Computed values

crystal & symmetry & functional & result \\
\hline
Mn₂NiZn & P4mm, no. 99 & r2SCAN with spin–orbit coupling & anisotropy constant K -0.92 MJ/m³; magnetocrystalline anisotropy energy -0.15 meV per magnetic atom \\
Na₃Tl₃VCl₈ & R3̄m, no. 166 & r2SCAN with spin–orbit coupling & anisotropy constant K -0.011 MJ/m³; magnetocrystalline anisotropy energy -0.027 meV per magnetic atom \\
CaFe₂(P₂O₇)₂ & P1̄, no. 2 & r2SCAN with spin–orbit coupling & anisotropy constant K 0.026 MJ/m³; magnetocrystalline anisotropy energy 0.020 meV per magnetic atom \\
NbCoAuZn & P4mm, no. 99 & r2SCAN with spin–orbit coupling & anisotropy constant K -0.0027 MJ/m³; magnetocrystalline anisotropy energy -0.0010 meV per magnetic atom \\
NbVO₄ & P2₁/c, no. 14 & r2SCAN with spin–orbit coupling & anisotropy constant K 0.11 MJ/m³; magnetocrystalline anisotropy energy 0.047 meV per magnetic atom \\
Pd₈Pt₂Cu & C2/m, no. 12 & r2SCAN with spin–orbit coupling & anisotropy constant K 1.34 MJ/m³; magnetocrystalline anisotropy energy 0.14 meV per magnetic atom \\
Fe3Ge2 & R-3m & r2SCAN with spin–orbit coupling & anisotropy constant K 0.097 MJ/m³; magnetocrystalline anisotropy energy 0.014 meV per magnetic atom \\
ScV₂Ni₉ & P4/mmm, no. 123 & r2SCAN with spin–orbit coupling & anisotropy constant K -0.081 MJ/m³; magnetocrystalline anisotropy energy -0.035 meV per magnetic atom \\
Mo2NiPd6 & Fmmm & r2SCAN with spin–orbit coupling & anisotropy constant K 0.14 MJ/m³; magnetocrystalline anisotropy energy 0.11 meV per magnetic atom \\
Ta₂FePd & P4/mmm, no. 123 & r2SCAN with spin–orbit coupling & anisotropy constant K 2.49 MJ/m³; magnetocrystalline anisotropy energy 0.95 meV per magnetic atom; μ₀H_a 26 T; magnetic hardness parameter 7.47; upper limit of the energy product 11 kJ/m³ \\
MnInBr₃ & Pnma, no. 62 & r2SCAN with spin–orbit coupling & anisotropy constant K 0.010 MJ/m³; magnetocrystalline anisotropy energy 0.0089 meV per magnetic atom \\
CrRu₆Ga₅ & Immm, no. 71 & r2SCAN with spin–orbit coupling & anisotropy constant K 0.10 MJ/m³; magnetocrystalline anisotropy energy 0.11 meV per magnetic atom \\
Ag₂TcF₆ & P4₂/mnm, no. 136 & r2SCAN with spin–orbit coupling & anisotropy constant K -0.50 MJ/m³; magnetocrystalline anisotropy energy -0.45 meV per magnetic atom \\
La₂MnZnC & P4/mmm, no. 123 & r2SCAN with spin–orbit coupling & anisotropy constant K 0.011 MJ/m³; magnetocrystalline anisotropy energy 0.0079 meV per magnetic atom \\
Ti₃Te₂Se₂ & C2/m, no. 12 & r2SCAN with spin–orbit coupling & anisotropy constant K 0.29 MJ/m³; magnetocrystalline anisotropy energy 0.093 meV per magnetic atom \\
Co₃RuS₈ & R3̄, no. 148 & r2SCAN with spin–orbit coupling & anisotropy constant K 0.020 MJ/m³; magnetocrystalline anisotropy energy 0.0070 meV per magnetic atom \\
FeIrZn & Cmcm, no. 63 & r2SCAN with spin–orbit coupling & anisotropy constant K 3.04 MJ/m³; magnetocrystalline anisotropy energy 0.76 meV per magnetic atom \\
Ca3MnGa3Ge2 & P-62m & r2SCAN with spin–orbit coupling & anisotropy constant K 0.072 MJ/m³; magnetocrystalline anisotropy energy 0.084 meV per magnetic atom \\
CoPt₂ & Cm, no. 8 & r2SCAN with spin–orbit coupling & anisotropy constant K 2.49 MJ/m³; magnetocrystalline anisotropy energy 0.66 meV per magnetic atom; μ₀H_a 8.1 T; magnetic hardness parameter 2.28; upper limit of the energy product 120 kJ/m³ \\
Ni₂Pt₉Ag & P4/mmm, no. 123 & r2SCAN with spin–orbit coupling & anisotropy constant K -0.54 MJ/m³; magnetocrystalline anisotropy energy -0.30 meV per magnetic atom \\
FeCoPt₂ & Pmm2, no. 25 & r2SCAN with spin–orbit coupling & anisotropy constant K 0.79 MJ/m³; magnetocrystalline anisotropy energy 0.13 meV per magnetic atom; μ₀H_a 1.5 T \\
CrRh₂Ir & Amm2, no. 38 & r2SCAN with spin–orbit coupling & anisotropy constant K 1.58 MJ/m³; magnetocrystalline anisotropy energy 0.53 meV per magnetic atom \\
Ti3Fe2Cu & P4/mmm & r2SCAN with spin–orbit coupling & anisotropy constant K -0.067 MJ/m³; magnetocrystalline anisotropy energy -0.017 meV per magnetic atom \\
LaYIrO₆ & P3̄1c, no. 163 & r2SCAN with spin–orbit coupling & anisotropy constant K 3.23 MJ/m³; magnetocrystalline anisotropy energy 2.7 meV per magnetic atom \\